First-principles data

O-site F in amorphous Ga-Zn mixed oxide ([Ga]:[Zn] = 2:1), O site, d(Ga–O) = 1.82, 1.84 Å and d(Zn–O) = 1.95 Å in the defect-free cell by DFT-r2SCAN (remark: a learned potential made the glass; not checked against measurements; one site in one model; a lower form exists; includes a lasting rearrangement of the glass) → Fermi level, counted upwards from the conduction band minimum, at which the ion takes two electrons and parts into a neutral O vacancy and a distant ion (charge +1) 0.08 eV
O-site Cl in amorphous In-Ga mixed oxide ([In]:[Ga] = 3:1), mean value over the sites by DFT-r2SCAN (remark: a learned potential made the glass; not checked against measurements; the sites that gave a value needn't be typical; some of the neutral vacancies are shallow in r2SCAN, and may ionise in a larger cell) → Fermi level, counted upwards from the conduction band minimum, at which the ion takes two electrons and parts into a neutral O vacancy and a distant ion (charge +1) 1.04 eV
Cl_O in amorphous In-Ga-Zn-O (In:Ga:Zn = 1:2:1), on the O site with neighbors Ga (1.84 Å), Ga (1.93 Å), In (2.10 Å) and Zn (2.30 Å) in the pristine host by DFT-r2SCAN (remark: a learned potential made the glass; not checked against measurements; one site in one model; includes a lasting rearrangement of the glass) → Fermi level, counted upwards from the conduction band minimum, at which the ion takes two electrons and parts into a neutral O vacancy and a distant ion (charge +1) 0.61 eV
F_O in amorphous In-Ga-Zn-O (In:Ga:Zn = 5:1:3), O site, originally CN = 4 with r(Zn–O) = 1.91, 1.98 Å and r(In–O) = 2.29, 2.50 Å by HISS (remark: a learned potential made the glass; not checked against measurements; one site in one model; includes a lasting rearrangement of the glass) → Fermi level, counted upwards from the conduction band minimum, at which the ion takes two electrons and parts into a neutral O vacancy and a distant ion (charge +1) 1.08 eV